Ru(CH3C(CH)C(CH2)CH3)(CO)3* → Ru(CO)3* + CH3C(CH)C(CH2)CH3* on the Al/Ru-terminated RuAl(110) surface was studied in rev-vdW-DF2 (remark: this method puts whole depositions too far uphill), where its reaction energy with each species adsorbed separately equals -0.28 eV.
Within r²SCAN, Se on Si's site at the Lomer edge dislocation in Si (Fd-3m) (Burgers vector 1/2⟨110⟩, line along ⟨110⟩, glide plane (001), core structure: 5/7 ring, one defect per 15.4 Å of line) (remark: the crystal between the cell's cores is strongly sheared) is found to have a Se nearest-neighbour distance at the dislocation core (q = +1) of 2.37 Å, a Löwdin charge on Se at the dislocation core in charge state +1 of 0.02 e, a local magnetic moment of Se at the dislocation core, charge state +1 (Hirshfeld partitioning) of 0.05 μB, a lowest-energy site to core center distance (q = +1) of 5.0 Å and an excess Voronoi volume of its most stable site in the clean dislocation core, for charge state +1 of 1.9 %.
Within optB88-vdW//rev-vdW-DF2, the reaction Ni(tmeda)(C2H5)Cl* → Ni(tmeda)Cl* + C2H5* on Al-terminated NiAl(100) (tmeda: tetramethylethylenediamine) (remark: this method puts whole depositions too far uphill; a bond is so stretched that an adsorbate may be little more than its pieces; a pose with a barely broken bond is lower) is found to have a reaction energy with each species adsorbed separately of -2.59 eV.
Co_{i} in CuAu-ordered GaAlAs2 (atomically ordered alloy) was studied in r²SCAN, where its nearest-neighbour Co–Ga distance, charge state +1 equals 2.53 Å and its nearest-neighbour Co–As distance, charge state 0 equals 2.39 Å.
Within r2SCAN+rVV10//rev-vdW-DF2, SiBrCH3* → SiCH3* + Br* on Si-terminated HfSi(210) (b < c < a) (remark: not checked against measurements) is found to have a reaction energy with each species adsorbed separately of 0.13 eV.
Within DD-PBE0 on HSE06 geometries, the C_{O}–Li_{Ga} pair in β-Ga2O3 (C2/m, no. 12) (charge +1, spin 1/2, on the Ga site with 6 O at a mean 2.00 Å and the O site with 4 Ga at a mean 2.01 Å, about Cs symmetry, nucleus: O with 1 C at 1.39 Å and 1 Ga at 1.90 Å, 1.39 Å from the atom with the most spin, mean of 2 alike) (remark: this charge is never the stable one) is found to have an isotropic ¹⁷O HFCC of -23.5 MHz, an A_dip(¹⁷O) (A∥ = A_iso + 2A_dip) of -16.1 MHz, a ¹⁷O CQ of -8.74 MHz and an atomic spin population (Voronoi partitioning) of 0.090 electrons.
a single Au adatom on Pt(111) under 3% of biaxial compression was studied in r2SCAN+rVV10 (remark: not checked against measurements; the adatom is partly embedded, or the surface buckles under it; probably depends on the cell's size; the program warned about an electronic state), where its minimum activation energy for surface diffusion by hopping equals 0.150 eV.
The In_{Sn}–Sb_{Sn} pair in tetragonal rutile SnO2 (charge +1, spin 1/2, about Cs symmetry, nucleus: Sn with 6 O at 1.99 to 2.15 Å, 2.15 Å from the atom with the most spin) was studied in PBEsol on HSE06 geometries (remark: the isotropic part lacks core polarization), where its Fermi contact term of the ¹¹⁹Sn hyperfine interaction equals 126 MHz and its anisotropic ¹¹⁹Sn hyperfine coupling constant b (A∥ = a + 2b) equals 2.57 MHz.
Within RPBE on rescaled r2SCAN geometries, the substitutional Mn-Ti pair (both on Al sites) in Al (Fm-3m, no. 225) (separated by 2.89 Å in a supercell with 108 lattice sites, nominal site-to-site distance 2.82 Å, 4 host atoms adjacent to both, local moments oppositely aligned) (remark: the same calculation in r2SCAN missed its lab check on indium's pairs in Cu and Ag) is found to have a binding energy Eb (positive values indicate an attractive interaction) of -0.088 eV.
Within RPBE on rescaled PBEsol geometries, the step running along the [010] direction on the (100) facet of W (Im-3m, no. 229) (non-reconstructed (501) vicinal slab, 1 ML step height, 7.9 Å terrace width) (remark: the same calculation in r2SCAN+rVV10 missed its lab check; the unreconstructed terrace may be unstable against steps) is found to have a step energy per repeat unit along the edge of -108 meV and a formation energy per unit length of step edge of -33.9 meV/Å.
A surface N atom (bonded to 3 Al, and to Ga of the adsorbate; level with the adsorbate-free surface's top heavy atom) beside intact adsorbed GaEt3 on clean AlN(10-10) (at a coverage of 1.08/nm²) was studied in r2SCAN on r2SCAN+rVV10 geometries (remark: at best metastable, as a reacted form is lower), where its ground-state partial charge on N from Bader analysis equals -2.21 e and its QTAIM charge of N in the presence of the core hole, including the hole's charge equals -1.68 e.
One impact of a neutral 5 eV F atom on fluorinated monoclinic HfO2(-111), with 18.3 F per nm² (incident along the normal, aimed at a point 0.1 Å from the highest Hf atom, on a line that passes 0.54 Å from F 1.8 Å above the top and 0.10 Å from Hf at the top, slab at 0 K, depths below the host's highest atom, negative above it) was studied in r2SCAN molecular dynamics (remark: the total energy wasn't well conserved; one trajectory, not a mean), where its projectile kinetic energy at 73.8 fs equals 1.05 eV, its projectile kinetic energy at 92.6 fs equals 0.98 eV, its projectile kinetic energy at 121 fs equals 0.42 eV, its projectile kinetic energy at 148 fs equals 0.39 eV, its projectile kinetic energy at 190 fs equals 0.02 eV and its projectile kinetic energy at 229 fs equals 0.45 eV.
the reactant complex of the gas-phase ligand exchange TiH3I + SiH4 → TiH4 + SiH3I (singlet) was studied in ωB97X-D3(BJ), where its distance between the Ti and I atoms whose bond is broken in the reaction equals 2.55 Å, its Ti-I MBO (bond broken on reaction) equals 1.12, its distance between the Si and H atoms whose bond is broken in the reaction equals 1.55 Å, its Si-H MBO (bond broken on reaction) equals 0.70, its distance between the Ti and H atoms that become bonded in the reaction equals 1.98 Å and its Ti-H MBO (bond formed on reaction) equals 0.25.
Within ωB97M(2) with measured sublimation enthalpies, the reaction Ni(CH2CHCH2)Cp(g) → Ni(s) + CpH(g) + 1/2 CH2CHCHCH2(g) + 1/2 C2H2(g) (remark: the same calculation in ωB97M-V missed its lab check) is found to have a ΔH_rxn(298 K) of 2.07 eV.
The ligand transfer F* + BF2Cl → Cl* + BF3, which hands Cl to a top Si atom (originally bonded to 3 O and 1 F) on α-cristobalite SiO2(101) with 4.9 × 10¹⁴ F atoms per cm² (simulation cell with a 1.63 nm² cross-section parallel to the surface) was studied in transition-state theory on ωB97M-V//r2SCAN+rVV10 (remark: r2SCAN+rVV10 missed its lab check on barriers), where its log10 of the rate of passing over the activation barrier in s⁻¹ per available site, gas reactant at 1 Torr, 150 °C equals -12.0, its log10 of the rate of passing over the activation barrier in s⁻¹ per available site, gas reactant at 1 Torr, 250 °C equals -9.6, its log10 of the rate of passing over the activation barrier in s⁻¹ per available site, gas reactant at 1 Torr, 350 °C equals -7.9, its log10(k/s⁻¹) from the adsorbed state at 150 °C equals -4.4, its log10(k/s⁻¹) from the adsorbed state at 250 °C equals -1.4 and its log10(k/s⁻¹) from the adsorbed state at 350 °C equals 0.6.
the reaction of Si(CH3)4 with N2H4 to form Si(CH3)3(NHNH2) and CH4 in the gas phase was studied in CCSD(T)//ωB97X-D3(BJ) (remark: the same calculation in ωB97M-V missed its lab check on activation energies), where its 298 K activation enthalpy for the singlet channel measured from the separated-reactant asymptote equals 210.5 kJ mol⁻¹.
Within HSE06 on r2SCAN+rVV10 geometries, a free-standing (110) film of 6 cation layers cut from tetragonal (P42/nmc) ZrO2 (indexed on a 3.6 × 3.6 × 5.2 Å cell, with 1 × (O replaced by NH) on each face per 26 Å² cell) (remark: not checked against measurements; the bare film is only metastable; it may have no barrier to the lower form; only metastable) is found to have a ΔE_rxn of the bare slab with NH3, evolving H2O, per O exchanged for NH (negative if exothermic) of 0.928 eV.
Within r2SCAN on HSE06 geometries, C on O's site next to N on O's site in HfZrO4 (Pc) (polar orthorhombic phase, Hf and Zr in alternate (001) planes, charge 0, spin 1/2, on the O site with 2 Hf and 2 Zr at a mean 2.19 Å and the O site with 2 Hf and 2 Zr at a mean 2.19 Å, about C1 symmetry, nucleus: Zr with 6 O at 2.01 to 2.77 Å, 1 N at 2.17 Å and 1 C at 2.20 Å, 2.2 Å from the atom with the most spin) (remark: the isotropic part lacks core polarization; in a test radical the isotropic part was over 25% off the all-electron value) is found to have a ⁹¹Zr dipolar hyperfine term T (A∥ = a_iso + 2T) of -0.61 MHz.
Si(CH3)3(OCH(CH2N(CH3)2)(CH3)) adsorbed on Cu(111) was studied in r2SCAN+rVV10//rev-vdW-DF2 (remark: the same calculation in rev-vdW-DF2 missed its lab check on binding energies), where its harmonic ΔG_ads at 200 °C, 10 Pa equals 0.21 eV, its harmonic ΔG_ads at 300 °C, 10 Pa equals 0.50 eV and its harmonic ΔG_ads at 400 °C, 10 Pa equals 0.79 eV.
Within HSE06-D3(BJ)//r2SCAN+rVV10, the etch step (*Ge)SiH(OH)2 → *GeH + Si(OH)2(g) (Si(OH)2 leaving) on Ge(111) with a monolayer of H (one on each outermost Ge atom) (computational cell spanning 1.25 nm² in the surface plane) (remark: r2SCAN+rVV10 missed its lab check on desorption) is found to have a reaction energy to separated products of 1.99 eV and a desorption energy of the gas-phase product of 0.33 eV.
The Sn_{Ga}–F_{i} pair in InGaZnO4 (P2/m, no. 10) (no cation disorder, net spin moment per supercell 1 μB in charge state +1 and 0 μB in charge state 0) was studied in DD-r2SCAN, where its mass-weighted atomic displacement between the relaxed +1 and 0 charge states equals 5.07 amu^½ Å and its max. atomic displacement, +1/0 equals 0.61 Å.
gaseous Ni(CO)2(thf) (name: dicarbonyl(tetrahydrofuran)nickel) was studied in G0W0@ωB97X-D3(BJ)//ωB97X-D3(BJ) (remark: not checked against measurements), where its ionisation energy of occupied level 7, counted from the highest, degenerate levels grouped equals 13.0 eV, its ionisation energy of occupied level 8, counted from the highest, degenerate levels grouped equals 13.4 eV, its ionisation energy of occupied level 9, counted from the highest, degenerate levels grouped equals 13.6 eV, its ionisation energy of occupied level 10, counted from the highest, degenerate levels grouped equals 13.9 eV, its ionisation energy of occupied level 11, counted from the highest, degenerate levels grouped equals 14.9 eV and its ionisation energy of occupied level 12, counted from the highest, degenerate levels grouped equals 15.0 eV.
CH3 on CoAl(110), Al/Co-terminated, precovered with CH3 at 6.6 nm⁻² (0.91 nm² of surface per periodic cell) was studied in rev-vdW-DF2, where its closest C(ads)–Co(surf) contact equals 2.06 Å and its maximum C–H bond distance in the adsorbate equals 1.11 Å.
Within binary-encounter-Bethe (BEB) theory on G0W0 levels//ωB97X-D3(BJ), gaseous IF2 (name: iodine difluoride) (remark: not checked against measurements) is found to have a total electron impact ionisation cross-section at 100 eV of 6.83 Å², a total electron impact ionisation cross-section at 200 eV of 5.82 Å², a total electron impact ionisation cross-section at 500 eV of 3.63 Å² and a total electron impact ionisation cross-section at 1000 eV of 2.26 Å².